compound; symmetry; system; method; remark; result
β-Si3N4 (0001) surface holding 6.0 F atoms and 6.0 NH species per nm²; -; "C atom (bonded to 3 H and C; 2.6 Å above the adsorbate-free surface's top heavy atom; one of 2 alike) of intact adsorbed AlEt3, adsorbed at an areal density of 0.67/nm²"; HSE06 ΔSCF on r2SCAN+rVV10 geometries; "not checked against measurements; at best metastable, as a reacted form is lower"; EB(C 1s) − EB(C 1s of C bonded to 3 H and C in gaseous AlEt3) -1.17 eV
unfunctionalized TiN(100); -; ordered monolayer of the alkyne C20H38 (R-C≡CH → RCC* + ½ H2, R = octadecyl), 3.74 molecules per square nanometre, with 1 in the computational cell; rev-vdW-DF2; "this kind of calculation missed its lab check; such tilts were far too large"; polar angle of the tail axis measured from the substrate normal 50 degrees
gaseous PH2(hmds); -; name: (bis(trimethylsilyl)amino)phosphine; ωB97X-D3(BJ); -; ZPE 6.804 eV
gas-phase dissociation BMe2(tBu) → BMe(tBu) + CH3; -; -; B2GP-PLYP-D3(BJ)//ωB97X-D3(BJ); not checked against measurements; BDE(0 K) 4.31 eV
zinc-blende InP; -; C_i diffusion, path: the lowest for long-range travel, charge +2; hybrid DFT (HSE06); -; Em 1.33 eV
TaOClBr monolayer adopting the NbOI2 structure, bridging Cl and Br alternating, metals dimerized across Cl; -; geometry optimization started from a polar phase; DFT-PBEsol; "not checked against measurements; it has no polar well"; theoretical bandgap 0.82 eV
low-cristobalite SiO2(101) with 4.9 NH2 per square nanometre; -; etch step (*O)3Si(NH2) + HCl(g) → (*O)3SiCl + NH3(g) (HCl replacing NH2), A_cell = 1.63 nm²; HSE06-D3(BJ)//r2SCAN+rVV10; "r2SCAN+rVV10 missed its lab check on barriers; a higher saddle may lie on the way; a lower path may exist; the saddle covers only a later part of the step; the surface is metastable, as it has a lower form"; TS energy relative to isolated reactants 0.45 eV
reaction Cu(hfac)(cod)(g) + 3/8 Si2H6(g) → Cu(s) + 3/4 SiH3OC(CF3)(CHC(CF3)(O))(g) + 5/8 cyclo[CH2CHCHCH2CHCHCHCH](g) + 3/8 cyclo[CHCHCHCHCHCHCHCH](g) + 3/8 C2H4(g) + 1/2 CO(g) + 3/2 HF(g); -; cod: 1,5-cyclooctadiene, hfac: hexafluoroacetylacetonate; RPBE//rev-vdW-DF2; this method missed its lab check, putting depositions too far uphill; "ΔE_elec of reaction 0.69 eV; Gibbs free energy change at 200 °C for gaseous reactants and products each at 1 bar -1.68 eV; Gibbs free energy change at 300 °C for gaseous reactants and products each at 1 bar -2.13 eV; Gibbs free energy change at 400 °C for gaseous reactants and products each at 1 bar -2.58 eV"
cubic OsAl; Pm-3m; vacancy-mediated Ru diffusion, substitutional on the Os site, paired with V_Os; DFT (r2SCAN); not checked against measurements; impurity–vacancy binding energy (positive if attractive) 0.04 eV
amorphous indium gallium zinc oxide with an atomic ratio of In:Ga:Zn = 1:3:6; -; "Ga atom (bonded to 4 O; 2.88 Å from the defect) at interstitial H (charge +1; as a hydroxyl; nearest metals Zn at 2.3 Å, Zn at 2.4 Å, Ga at 2.5 Å, Zn at 2.6 Å and Ga at 2.7 Å)"; HSE06 on r2SCAN geometries; "such values missed their lab check; a learned potential made the glass"; ⁷¹Ga quadrupolar coupling constant C_Q 11.5 MHz
NH3* + Cl* → NH2* + HCl* on Rh(211) predosed to 5.6 Cl per nm²; -; slab cell with a surface area of 1.07 nm²; rev-vdW-DF2; "this method missed its lab check on clean surfaces' barriers; the layer rearranges into a higher form than its reference, and a lower one may exist"; "Ea relative to separately adsorbed reactants 1.65 eV; reverse reaction barrier with respect to separately adsorbed products 0.49 eV"
B4 ZnO; -; Na_Zn-N_O complex, charge -1, spin 1/2, about C3v symmetry, nucleus: N with 3 Zn at 1.93 Å and 1 Na at 2.30 Å, part of the defect and with the most spin; hybrid DFT (HSE06); -; "a_iso(¹⁴N) 26.3 MHz; ¹⁴N dipolar HFCC A_dip (A∥ = A_iso + 2A_dip) 38.5 MHz; ¹⁴N NQCC 5.17 MHz; quadrupole asymmetry parameter 0.00; Voronoi atomic spin population ρ 0.851 electrons; site-projected net spin of s character (PAW sphere) 0.020 electrons"
metal-insulator-metal structure with Pt(111) electrodes and an amorphous Al2O3 dielectric; -; "O atom (bonded to 3 Al at 1.84 to 2.27 Å and 1 Pt at 2.12 Å; 2.5 Å into the amorphous Al2O3 from the electrode's outer plane) in a stack"; PBEsol ΔSCF on r2SCAN geometries; "atoms' shifts narrowly missed their lab check; one small model of the interface; the shift's zero is unsure by a few tenths of an eV"; "O 1s CLS vs. mean BE in a-Al2O3 at 3–5.5 Å from the metal -0.93 eV; initial-state shift of the oxygen 1s binding energy from its average in the amorphous Al2O3 at distances of 3 to 5.5 Å from the metal 0.51 eV; final-state screening component of the O 1s XPS shift relative to the mean line 3–5.5 Å into the amorphous Al2O3 from the metal -1.44 eV"
gas-phase dissociative ionization e⁻ + YCp2(SiH3) → YCp(SiH3)⁺ + Cp + 2 e⁻; -; -; ωB97M-V//ωB97X-D3(BJ); not checked against measurements; 0 K thermochemical threshold energy 10.26 eV
monoclinic HfO2; P21/c; Zr on Hf's site next to interstitial Cu, in its lowest form at each charge; DFT (r2SCAN); not checked against measurements; "lowest principal elastic dipole moment at charge -1 and EF = Ev (positive sign: defect expands the lattice) 9.0 eV; middle eigenvalue of the elastic dipole tensor, charge state -1, EF at the valence band maximum (positive for lattice expansion) 13.5 eV; largest elastic dipole eigenvalue at charge -1, Fermi energy at the valence-band maximum (positive if the lattice expands) 21.5 eV"
(111)-oriented silicon passivated with one hydrogen atom on each topmost atom; -; ordered monolayer of the alkene C13H27N (Si-H* + R-CH=CH2 → Si-CH2CH2R*, R = 11-aminoundecyl), 5.21 molecules per square nanometre, with 2 in the computational cell; rev-vdW-DF2; "this kind of calculation missed its lab check; such changes were mostly too negative"; Φ_coated − Φ_uncoated (step in E_vac at zero band bending) -1.69 eV
the reaction HCl* → Cl* + H* on Si-terminated Mo3Si(110) precovered with 8.9 C per nm²; -; 1.35 nm² cell; harmonic transition-state theory on r2SCAN+rVV10//rev-vdW-DF2; "the same calculation in rev-vdW-DF2 missed its lab check on clean surfaces' barriers; the surface itself rearranges; may include a further rebuilding of the surface; any barrier to entering the layer is left out"; log10 of the reactive sticking probability at 300 °C, assuming no blocking by the layer -0.6
amorphous In-Ga-Zn oxide (In:Ga:Zn = 1:2:1); -; "O atom (neighbours Ga at 1.82 Å (which has 4 O), Ga at 1.88 Å (4 O), Zn at 2.03 Å (5 O); 3.13 Å from the defect) at an O vacancy (charge 0; the missing O was bonded to 2 Ga and 1 Zn; nearest metals Ga at 1.6 Å, Ga at 1.9 Å, Zn at 2.6 Å, Ga at 3.0 Å and Ga at 3.1 Å)"; DFT (r2SCAN); "such values missed their lab check; a learned potential made the glass"; "¹⁷O quadrupolar coupling constant C_Q 5.89 MHz; η (EFG) 0.09"
reaction NiCp(NO)(g) + 5 H2O2(g) → Ni(s) + 5 CO2(g) + 15/2 H2(g) + NO(g); -; -; ωB97M-V with measured sublimation enthalpies; this method missed its lab check; ΔH_rxn(298 K) -14.89 eV
AlI3 adsorbed on Al/Ir-terminated IrAl(110) precovered with 2.9 CH2CHCH2 per nm²; -; 1.02 nm² cell; rev-vdW-DF2; this method missed its lab check on clean surfaces; energy of adsorption (negative = exothermic) -2.57 eV
tetragonal Ru2Al3; I4/mmm; vacancy-mediated Fe diffusion, substitutional on the Ru site, paired with V_Ru; optB86b-vdW on r2SCAN geometries; not checked against measurements; impurity–vacancy binding energy (positive if attractive) 0.20 eV
amorphous indium gallium zinc oxide with an atomic ratio of In:Ga:Zn = 1:4:1; -; "O atom (bonded to 2 In and 1 Ga; to 2 In and 2 Ga without the defect; 2.94 Å from the defect) at an O vacancy holding one H (charge +1; as H on metal; the missing O was bonded to 1 In, 2 Ga and 1 Zn; nearest metals Ga at 1.8 Å, In at 2.3 Å, Ga at 2.8 Å, Zn at 2.9 Å and Zn at 3.2 Å)"; HSE06 on r2SCAN geometries; "such values missed their lab check; a learned potential made the glass"; ¹⁷O quadrupolar coupling constant C_Q -3.61 MHz
clean (10-10)-oriented GaN surface; -; Co atom (bonded to 7 C, and to Ga of the surface) of intact adsorbed CoCp(CO)2, adsorbed at an areal density of 1.01/nm²; HSE06 ΔSCF on r2SCAN+rVV10 geometries; "not checked against measurements; less sure for a transition metal in a compound"; Co 2p3/2 binding energy shift with respect to Co bonded to 7 C in gas-phase CoCp(CO)2 -0.83 eV
amorphous Ga-Zn oxide (Ga:Zn = 5:1); -; "Ga atom (bonded to 5 O; 2.52 Å from the defect) at interstitial H (charge -1; as a hydroxyl; nearest metals Ga at 2.2 Å, Zn at 2.5 Å, Ga at 2.5 Å, Ga at 2.7 Å and Ga at 3.1 Å)"; LAK on r2SCAN geometries; "such values missed their lab check; a learned potential made the glass; metals trap two of the electrons; includes a lasting rearrangement of the glass"; ⁷¹Ga quadrupolar coupling constant C_Q -22.6 MHz
CH3OH* + I* → CH3O* + HI* on Mo(321) predosed to 5.4 I per nm²; -; slab cell with a surface area of 1.11 nm²; harmonic transition-state theory on r2SCAN+rVV10//rev-vdW-DF2; the same calculation in rev-vdW-DF2 missed its lab check on clean surfaces' barriers; "log10(kf/s⁻¹) at 200 °C, per site at unit coverages 7.9; log10(kf/s⁻¹) at 300 °C, per site at unit coverages 8.8; log10(kf/s⁻¹) at 400 °C, per site at unit coverages 9.4; log10 of the backward rate constant in site⁻¹ s⁻¹ at 300 °C and unit coverages 9.5"
Ni on W's site beside a vacancy of Se in free-standing monolayer 2H-WSe2; -; -; dielectric-dependent range-separated hybrid r2SCAN; such values missed their lab check; "transition level ε(-/2-) measured from the VBM 2.64 eV; transition level ε(-/2-) measured down from the CBM -0.06 eV; vacuum-referenced (-1/-2) charge transition level -3.13 eV"
zinc-blende GaP; F-43m; Ag on Ga's site, net spin 2 μB at charge 0 and 1 μB at charge -1; hybrid DFT (HSE06); "the spin is unsure; such values missed their lab check"; "E(q = 0, Req of q = -1) − E(q = 0, Req of q = 0) 0.12 eV; mean number of phonons emitted (Huang–Rhys factor) on relaxing in charge state 0 from the charge -1 geometry 6.7; accepting-mode phonon energy ħΩ for charge state 0, along the 0/-1 configuration coordinate 16 meV; E(q = -1, Req of q = 0) − E(q = -1, Req of q = -1) 0.13 eV; mean number of phonons emitted (Huang–Rhys factor) on relaxing in charge state -1 from the charge 0 geometry 6.9; accepting-mode phonon energy ħΩ for charge state -1, along the 0/-1 configuration coordinate 17 meV"
m-ZrO2; -; H_i-Sc_Zr complex, defect charge +1, electron spin 1/2, point symmetry ~C1; hybrid DFT (HSE06); a lower, rearranged state exists; "net spin magnetization summed over all H sites 0.00 electrons; net spin magnetization summed over all O sites 1.04 electrons; net spin magnetization summed over all Sc sites -0.01 electrons; net spin magnetization summed over all Zr sites -0.03 electrons"
Si28B24N54C8H10 model of amorphous SiBCN with 8 at.% hydrogen; -; reaction B-N + HBr → B-Br + H-N of one molecule with one B-N bond, at one 1.46 Å bond picked for a low transition state, with the attacked B bonded to 2 N and 1 C, and the leaving N to 1 B and 2 Si at angles of 109° and 114° to the bond, before the molecule comes; r2SCAN+rVV10; the glass is a bond-switching model; "Bader charge on the attacked B atom 2.12 e; AIM charge on the departing nitrogen atom -2.32 e"
tetragonal (P42/nmc) Hf0.5Zr0.5O2 with Ga on 9.38% of the cation sites and P on 9.38% of the cation sites; -; stress-free, one quasi-random Hf13Zr13Ga3P3O64 cell; r2SCAN+rVV10; the tetragonal cell is distorted, and is tetragonal only on average; "mean Bader charge on Ga atoms 2.02 e; mean Bader charge on Hf atoms 2.74 e; mean Bader charge on Zr atoms 2.69 e; mean Bader charge on P atoms 3.88 e; mean Bader charge on O atoms -1.38 e"
reaction Si3H8* → SiH3SiH2SiH2* + H* on Ni-terminated δ-Ni2Si(100) (axes b < a < c) precovered with 2.9 CH2CHCH2 per nm²; -; slab cell with a surface area of 1.05 nm²; rev-vdW-DF2; "this method missed its lab check on clean surfaces' barriers; the layer rearranges into a higher form than its reference, and a lower one may exist; an adsorbate has partly split; it may split as it lands"; reaction barrier measured from the adsorbed reactant 0.35 eV
trigonal Ni2Al3; P-3m1; vacancy-mediated Zn diffusion, substitutional on the Al site, paired with V_Al; optB86b-vdW on r2SCAN geometries; not checked against measurements; impurity–vacancy binding energy (positive if attractive) 0.00 eV